{"formula": "A-type La2O3", "case": "H_i–Si_La", "xc": "hybrid DFT (HSE06)", "defect magnetic moment μ in the q = +2 state [μ_B]": 0, "defect magnetic moment μ in the q = 0 state [μ_B]": 0, "defect magnetic moment μ in the q = -2 state [μ_B]": 0}
{"formula": "ZnAg2SiS4", "sg": "Pc", "case": "Fe_Zn center", "xc": "r2SCAN with HSE06 band edges", "(+1/0) charge transition level above the VBM [eV]": 0.84, "(+1/0) charge transition level below the CBM [eV]": 2.11, "(0/-1) charge transition level above the VBM [eV]": 2.58, "(0/-1) charge transition level below the CBM [eV]": 0.38}
{"formula": "3R-WS2", "sg": "R3m", "case": "Nb on W's site", "xc": "DD-RSH-CAM", "(0/-1) charge transition level above the VBM [eV]": 0.09, "(0/-1) charge transition level below the CBM [eV]": 1.54}
{"formula": "GaBa2GeN", "sg": "P2_1/m", "case": "Si_Ga center", "xc": "hybrid DFT (HSE06)", "(+1/0) charge transition level above the VBM [eV]": 0.38, "(+1/0) charge transition level below the CBM [eV]": 0.00}
{"formula": "Sc2TeO6", "sg": "P4_2/mnm", "case": "V_Sc center", "xc": "r2SCAN with HSE06 band edges", "remark": "further charges may be stable", "(+3/+1) charge transition level above the VBM [eV]": 0.10, "(+3/+1) charge transition level below the CBM [eV]": 4.25, "(+1/-2) charge transition level above the VBM [eV]": 1.05, "(+1/-2) charge transition level below the CBM [eV]": 3.30, "(-2/-3) charge transition level above the VBM [eV]": 1.43, "(-2/-3) charge transition level below the CBM [eV]": 2.91}
{"formula": "KPO2NH", "sg": "R-3", "case": "(10-11) surface plane, O termination above KO, from the bulk band edges", "xc": "hybrid DFT (HSE06)", "ionization potential (IP) [eV]": 7.62}
{"formula": "GaAs", "case": "V_Ga–N_As", "xc": "hybrid DFT (HSE06)", "(-1/-2) charge transition level above the VBM [eV]": 0.45, "(-1/-2) charge transition level below the CBM [eV]": 0.90, "(-2/-3) charge transition level above the VBM [eV]": 0.65, "(-2/-3) charge transition level below the CBM [eV]": 0.70}
{"formula": "clinoenstatite (MgSiO3)", "sg": "P21/c", "case": "Mg on Si's site, site 4e at 0.05 0.16 0.82", "xc": "r2SCAN with HSE06 band edges", "(+2/+1) charge transition level above the VBM [eV]": 0.33, "(+2/+1) charge transition level below the CBM [eV]": 6.39, "(-1/-2) charge transition level above the VBM [eV]": 2.94, "(-1/-2) charge transition level below the CBM [eV]": 3.78}
{"formula": "CoFeY2Ge2C", "sg": "Cm", "case": "(100) surface plane, Ge termination above Co and, on the other side, Y termination above C, Y, Ge and Fe", "xc": "DFT (r2SCAN)", "averaged surface energy E_surf [J m⁻²]": 1.81, "average isotropic surface stress (positive = tensile) [N/m]": 0.6}
{"formula": "Zn3TeSe2", "sg": "Cc", "case": "Te_Se center, site 4a at 0.39 0.25 0.63, in the growth that favours it most", "xc": "r2SCAN+rVV10 with HSE06 band edges", "midgap formation energy [eV]": 0.00}
{"formula": "Sc2MgSe4 spinel", "case": "Mg_Sc center, in the growth that favours it most", "xc": "r2SCAN with HSE06 band edges", "remark": "further charges may be stable", "midgap formation energy [eV]": 0.26}
{"formula": "Ti9O2N4", "sg": "P-3c1", "case": "(10-10) surface plane, 0.5 Ti (out of Ti3O2) termination above Ti3N2", "xc": "DFT (r2SCAN)", "workfunction [eV]": 3.24}
{"formula": "CuZn2InSe4", "sg": "I-42m", "case": "Sn on In's site", "xc": "r2SCAN with HSE06 band edges", "zero-phonon line for hole capture in charge state 0 [eV]": 1.21, "lattice reorganization energy λ (h⁺ capture, initial q = 0) [eV]": 0.38, "mean phonon energy Eph for capture of a hole by the 0 charge state [meV]": 19, "Huang–Rhys factor (lower bound) for hole capture in the 0 charge state": 20.3, "classical activation barrier to radiationless hole capture at a centre of charge 0 [eV]": 0.45, "free-to-bound emission peak (radiative hole capture, initial q = 0) [eV]": 0.83}
{"formula": "KGaCr2O8", "sg": "C2/m", "case": "(11-2) surface, ending in O over O and 2 O, from the bulk band edges", "xc": "hybrid DFT (HSE06)", "conduction band minimum below the vacuum level [eV]": 5.19}
{"formula": "Ti4YCa3O12", "sg": "Pm", "case": "(010) surface plane, 2 O termination above 2 Ti and, on the other side, Ca2O2 termination above 2 O", "xc": "DFT (r2SCAN)", "averaged surface energy E_surf [J m⁻²]": 1.32, "average isotropic surface stress (positive = tensile) [N/m]": 0.8}
{"formula": "MoC0.733P0.267", "sg": "P-6m2", "case": "chemically disordered alloy", "xc": "DFT (r2SCAN)", "volume [Å^3/atom]": 11.4}
{"formula": "ε-MoO3", "case": "Sb_Mo center", "xc": "hybrid DFT (HSE06)", "(0/-1) charge transition level above the VBM [eV]": 2.28, "(0/-1) charge transition level below the CBM [eV]": 1.26}
{"formula": "D022 Al3Ta", "case": "interstitial aluminum diffusion, path: the easiest", "xc": "r2SCAN on a learned potential's paths", "migration energy ΔEm [eV]": 1.24}
{"formula": "Ga2S3", "sg": "Imm2", "case": "Mg_Ga center, in the growth that favours it most", "xc": "r2SCAN with HSE06 band edges", "formation energy in the +1 charge state with the Fermi level at the valence band maximum [eV]": 0.57, "formation energy in the 0 charge state with the Fermi level at the valence band maximum [eV]": 0.75, "formation energy in the -1 charge state with the Fermi level at the valence band maximum [eV]": 1.58}
{"formula": "α-Al2O3", "sg": "R-3c", "case": "C on Al's site next to interstitial O", "xc": "DFT (r2SCAN)", "remark": "some electrons of C_Al–O_i(-5) may be the host's own; C_Al–O_i(-5) may not be converged", "metastable (-4/-5) charge transition level above the VBM [eV]": 6.57, "metastable (-5/-6) charge transition level above the VBM [eV]": 7.01}
{"formula": "monoclinic HfO2", "case": "interstitial indium diffusion, +3 charge state", "xc": "DFT (r2SCAN)", "remark": "this method missed its lab check", "migration barrier in the (-1 0 2) plane [eV]": 2.39}
{"formula": "M-type TaLuO4", "sg": "C2/c", "case": "F_O center, site 8f at 0.16 0.29 0.66, in the growth that favours it most", "xc": "r2SCAN with HSE06 band edges", "formation energy in the +1 charge state with the Fermi level at the valence band maximum [eV]": -3.44, "formation energy in the 0 charge state with the Fermi level at the valence band maximum [eV]": 0.94, "formation energy in the -1 charge state with the Fermi level at the valence band maximum [eV]": 6.22}
{"formula": "HfZrO4", "sg": "Pc", "case": "Sr on Hf's site next to Ta on Hf's site, an ordered alloy", "xc": "hybrid DFT (HSE06)", "metastable (0/-1) charge transition level above the VBM [eV]": 0.90, "metastable (0/-1) charge transition level below the CBM [eV]": 4.68, "metastable (-3/-4) charge transition level above the VBM [eV]": 5.45, "metastable (-3/-4) charge transition level below the CBM [eV]": 0.13}
{"formula": "Sn2TeSe", "sg": "R3m", "case": "(01-15) surface, ending in half a plane of SnTe over Se and, on the other side, ending in half a plane of SnTe over Sn", "xc": "r2SCAN+rVV10", "averaged surface energy E_surf [J m⁻²]": 0.40, "average isotropic surface stress (positive = tensile) [N/m]": 0.0}